Computed values

At the PBEsol level, Mn₂As (space group P4/nmm) (+3% uniaxial strain along [100]) shows a density of states N(E) averaged over approximately EF ± 0.2 eV of 0.597 states/eV per atom, a spin polarization near the Fermi level of -26.82 %, a maximum spin magnetic moment on a single atom of 2.891 Bohr magnetons, an elastic strain energy of 2.141 meV/atom and a uniaxial tensile stress (negative in compression) of 1.831 GPa. When unstrained Mn2As (Cu2Sb (C38) type, P4/nmm) is measured, the ordered moment is 3.7 μB (for Mn, 298 K, A site, neutron diffraction).

According to HSE06, InGaBAs₃ (space group Imm2) (remark: doubtful: it includes the strain energy of another functional's geometry) has an E_f of -0.07 eV per atom.

According to M06-SX, Mg₂YAs₂ (space group P-3m1) has a calculated E_gap of 0.00 eV.

According to r2SCAN, Cd₄SnTe₅ (space group Immm) (on the lattice of Pb4SnTe5) has a density of states N(E) averaged over approximately EF ± 0.2 eV of 0.185 states/eV per atom.

At the r2SCAN level, Sc3MnPb2 (space group P-3m1) shows a bulk modulus B of 69 GPa.

According to PBEsol, ScPtZn (space group I4mm) has a softest optical mode frequency at q = 0 (negative if unstable) of 119.2 cm^-1.

According to PBEsol, ScInY₂N₄ (space group C2/m) has a bulk modulus B of 179 GPa.

According to mBEEF, Ca₂PdPtN₂ (space group Pmmm) has a volume of 17.0 Å3/atom.

At the B3PW91 level, beta-NaFeO2-type ZnGeN₂ (+2.25% biaxial strain in the (001) plane, other dimensions held) shows a calculated E_gap of 3.29 eV. In the lab, ZnGeN2 (Pna21) shows a band gap of 3.4 eV (vapor-liquid-solid grown, photoluminescence).

According to PBEsol, LiYPdSn (space group F-43m) has a me* of 0.63 m₀.

According to r2SCAN, Sr3V2O8 (space group R-3m) (-3.6% biaxial strain in the (0001) plane) has a ⟨ε∞⟩ of 3.704, a directionally averaged long-wavelength refractive index of 1.925 and a birefringence Δn (ne − no) of 0.008.

According to HSE06, TiNbW₂N₄ (space group Pmm2) has a density of states N(E) averaged over approximately EF ± 0.2 eV of 0.253 states/eV per atom.

According to PET-MAD-S 1.6 (machine-learned potential), CsZnSb (space group P-6m2) has a volume of 36.3 Å3/atom.

According to PET-OMAD-S+D3(BJ) (machine-learned potential), K₂Na₂Cu₄Te₃Se (space group Cm) has a bulk modulus B of 40 GPa.

According to rVV10, MnSnS₄ (space group P2/m) (+1.5% shear strain between [010] and [001]) has a density of states N(E) averaged over approximately EF ± 0.2 eV of 0.174 states/eV per atom, a spin polarization near the Fermi level of -17.13 %, a maximum spin magnetic moment on a single atom of 2.836 Bohr magnetons, an elastic strain energy of 0.661 meV/atom and a shear stress of 0.684 GPa.

According to DD-r2SCANH, BeZnSe₂ (space group Pmn2₁) has a calculated E_gap of 3.78 eV.

At the PET-OMat-S (machine-learned potential) level, VCrNi₁₀ (space group C2/m) shows a volume of 10.9 Å3/atom.

At the PBEsol level, InGaSb₂ (space group Pmc2₁) shows a softest optical mode frequency at q = 0 (negative if unstable) of 29.49 cm^-1, an average lattice thermal conductivity at 300 K of 9.659 W/m·K and a κl,avg (300 K, no isotope scattering) of 9.718 W/m·K. In experiments on Ga0.5In0.5Sb (alloy, F-43m), the thermal conductivity is 0.053 W/(cm K) (polycrystal, 300 K).

At the PET-OMAD-S (machine-learned potential) level, Mo₂BP (space group P6₃/mmc) shows a softest optical mode frequency at q = 0 (negative if unstable) of 114.8 cm^-1.

According to r2SCAN, Ta₂WO₈ (space group Cm) (on the lattice of V2WO8) has a mean distance to the closest neighbouring atom of 1.809 Å and a mean distance d_avg of the 5 nearest atoms from the Ta site of 1.911 Å.

At the r2SCAN level, Pb₃In₂O₅Se (space group P4/mmm) shows a me* of 0.20 m₀.

According to PBEsol, Ti₃In₂ (space group R-3m) has a softest optical mode frequency at q = 0 (negative if unstable) of 108.9 cm^-1.

At the r2SCAN+D3(BJ) level, BeCdGeS₃O (space group P1) (remark: doubtful: it includes the strain energy of another functional's geometry) shows an E_f of -1.07 eV per atom.

According to PBEsol, BaPb₃S₄ (space group Cmmm) (-1.6% uniaxial strain along [010]) (remark: without LO-TO splitting) has a highest-frequency Γ mode without LO–TO splitting of 258 cm^-1.